Simulation summary

Compound & Space group & System & Method & Remark & Formation enthalpy [eV atom⁻¹] \\
\hline
platinum aluminum tin oxide (PtAl2SnO6) & R3, no. 146 & - & DFT-PBEsol & - & -1.77 \\
LaNbCo4 intermetallic & F-43m, no. 216 & - & TM & - & 0.14 \\
MgLi2SiS2Se2 & C2 & - & MS0 & - & -1.19 \\
hafnium germanide (Hf3Ge4) & Cmcm, no. 63 & - & optB88-vdW & doubtful: it includes the strain energy of another functional's geometry & -0.43 \\
Mn3Fe3Pt2Ni4 intermetallic & P2/m, no. 10 & - & OFR2 & doubtful: it includes the strain energy of another functional's geometry & -0.11 \\
manganese cobalt germanide (Mn2CoGe) & F-43m, no. 216 & - & rSCAN & - & -0.10 \\
cadmium mercury telluride (Cd3Hg5Te8) & R3m, no. 160 & - & DFT-PBEsol & - & -0.23 \\
InGa3As3Sb & P3m1, no. 156 & - & PET-OMAD-S (machine-learned potential) & - & -0.20 \\
Zr2Au4Zn3 intermetallic & C2/m, no. 12 & - & DFT-PBEsol & - & -0.40 \\
Fe6PtPd intermetallic & C2/m, no. 12 & C2/m configuration & DFT-r2SCAN & doubtful: it relaxed to a cell whose proportions differ from the given one's by over 8% & -0.08 \\
Ti3Cu2Ga3 & P-62m & - & optB88-vdW & doubtful: it includes the strain energy of another functional's geometry & -0.27 \\
cobalt nickel arsenide (CoNiAs) & P4/nmm, no. 129 & - & MACE-MPA-0 (machine-learned potential) & - & -0.21 \\
BaSCl & C2/m & - & DFT-PBEsol & - & -1.97 \\
calcium iridium rhodium oxide (CaIrRhO6) & P-31m, no. 162 & - & DFT-PBEsol & - & -1.30 \\
iron boride (Fe5B2) & Cmmm, no. 65 & - & DFT-HSE06 & doubtful: it includes the strain energy of another functional's geometry & -0.09 \\
Co2NiSiO4 & Fmm2 & - & DFT-PBEsol & doubtful: it relaxed to a cell whose proportions differ from the given one's by over 8% & -1.16 \\